Simulation summary

Crystal & Case & Functional & Result \\
\hline
the intermediate in the aqueous cleavage of the In-O bond of In(OH)2(H2O)-OIn(OH)2(H2O) (a cluster model of In2O3) by acetic acid & 3 further explicit waters, etchant at 1 mol/L, a path on which the metal first binds the new group; at this point: with the bond whole and a new group other than water on the metal & B3LYP-D4/C-PCM & In-O distance (bond to the leaving group) 2.146 Å \\
intermediate in the aqueous cleavage of the In-O bond of In(OH)2(H2O)-OIn(OH)2(H2O) (a cluster model of In2O3) by two HF & 3 further explicit waters, etchant at 1 mol/L, its parts already together, a path on which the metal first binds the new group; at this point: with the bond whole and a new group other than water on the metal & B3LYP-D4/C-PCM & In-O distance (bond to the leaving group) 2.211 Å; In-F distance (new bond) 2.065 Å; angle between the new bond and the bond to the leaving group 171 degrees \\
gaseous InO⁻ & singlet, anion of: indium monoxide & ωB97X-D3(BJ) & In-O distance 1.906 Å \\
second intermediate along the reaction coordinate for In–O cleavage by HF$_2$⁻ in water (In$_2$O$_3$ modeled as an In(OH)$_2$(H$_2$O)-OIn(OH)$_2$(H$_2$O) cluster) & 3 further explicit waters, etchant at 1 mol/L, a path on which the metal first binds the new group; at this point: with the bond whole and a new group other than water on the metal & B3LYP-D4/C-PCM & In-O distance (bond to the leaving group) 2.187 Å \\
the first transition state in the aqueous cleavage of the In-O bond of In(OH)2(H2O)-OGa(OH)2(H2O) (a cluster model of an oxide of In, Ga, Zn or Sn, such as IGZO or ITO) by HF with H3O⁺ & 3 further explicit waters, etchant at 1 mol/L, its parts already together, a path on which the metal first binds the new group; at this point: In-F forms & B3LYP-D4/C-PCM & In-O distance (bond to the leaving group) 2.200 Å; magnitude of the imaginary frequency 125 cm-1; In-F distance (forming bond) 2.544 Å; angle between the forming bond and the bond to the leaving group 144 degrees \\
gaseous InOI⁻ & doublet, anion of: iodooxoindium & ωB97X-D3(BJ) & In-O distance 1.939 Å; In-I distance 2.843 Å; I-In-O angle 121 degrees \\
gaseous In(OH)2 & name: dihydroxoindium & ωB97X-D3(BJ) & In-O distance (center to ligand) 1.999 Å; O-In-O angle 114 degrees \\
intermediate in the aqueous cleavage of the In-O bond of In(OH)2(H2O)-OIn(OH)2(H2O) (a cluster model of In2O3) by HF2⁻ with NH4⁺ & 3 further explicit waters, etchant at 1 mol/L, its parts already together, a path on which the metal first binds the new group; at this point: with the bond whole and a new group other than water on the metal & B3LYP-D4/C-PCM & In-O distance (bond to the leaving group) 2.153 Å; In-F distance (new bond) 2.146 Å; angle between the new bond and the bond to the leaving group 85 degrees \\
first intermediate in the aqueous cleavage of the In-O bond of In(OH)2(H2O)-OZn(OH)(H2O)2 (a cluster model of an oxide of In, Ga, Zn or Sn, such as IGZO or ITO) by HF with H3O⁺ & 3 further explicit waters, etchant at 1 mol/L, its parts already together, a path on which the metal first binds the new group; at this point: with the bond whole and a new group other than water on the metal & B3LYP-D4/C-PCM & In-O distance (bond to the leaving group) 2.178 Å; In-F distance (new bond) 2.060 Å; angle between the new bond and the bond to the leaving group 168 degrees \\
transition state in the aqueous cleavage of the In-O bond of In(OH)2(H2O)-OSi(OH)3 (a cluster model of a silicate of In) by OH⁻ & 3 further explicit waters, etchant at 1 mol/L, hydrolysis; at this point: In-O breaks & B3LYP-D4/C-PCM & In-O distance (bond to the leaving group) 2.933 Å; magnitude of the imaginary frequency 46 cm-1 \\
gaseous In(OSiH3)⁺ & doublet, cation of: (siloxo)indium & ωB97X-D3(BJ) & In-O distance 1.974 Å \\
the first intermediate in the aqueous cleavage of the In-O bond of In(OH)2(H2O)-OGa(OH)2(H2O) (a cluster model of an oxide of In, Ga, Zn or Sn, such as IGZO or ITO) by HF2⁻ & 3 further explicit waters, etchant at 1 mol/L, a path on which the metal first binds the new group; at this point: with the bond whole and a new group other than water on the metal & B3LYP-D4/C-PCM & In-O distance (bond to the leaving group) 2.204 Å; In-F distance (new bond) 2.077 Å; angle between the new bond and the bond to the leaving group 97 degrees \\
second transition state for cleavage of the In–O bond in the In$_2$O$_3$ cluster model InF$_2$(H$_2$O)-OIn(OH)$_2$(H$_2$O) by HF$_2$⁻ in water & 3 further explicit waters, etchant at 1 mol/L, a path on which the metal first binds the new group; at this point: In-F forms & B3LYP-D4/C-PCM & In-O distance (bond to the leaving group) 2.158 Å; magnitude of the imaginary frequency 78 cm-1; In-F distance (forming bond) 2.999 Å; angle between the forming bond and the bond to the leaving group 85 degrees \\
the first intermediate in the aqueous cleavage of the In-O bond of In(OH)2(H2O)-OIn(OH)2(H2O) (a cluster model of In2O3) by H2PO4⁻ & 3 further explicit waters, etchant at 1 mol/L, a path on which the metal first binds the new group; at this point: with the bond whole and a new group other than water on the metal & B3LYP-D4/C-PCM & In-O distance (bond to the leaving group) 2.194 Å \\
first transition state in the aqueous cleavage of the In-O bond of In(OH)2(H2O)-OZn(OH)(H2O)2 (a cluster model of an oxide of In, Ga, Zn or Sn, such as IGZO or ITO) by H3PO4 & 3 further explicit waters, etchant at 1 mol/L, a path on which the metal first binds the new group; at this point: In-O forms & B3LYP-D4/C-PCM & In-O distance (bond to the leaving group) 2.106 Å; magnitude of the imaginary frequency 82 cm-1; In-O distance (forming bond) 2.862 Å; angle between the forming bond and the bond to the leaving group 62 degrees \\